compound, symmetry, method, remark, highest zone-center phonon frequency [cm⁻¹]
ZrVSi, "P4/nmm, No. 129", r2SCAN, without LO-TO splitting, 383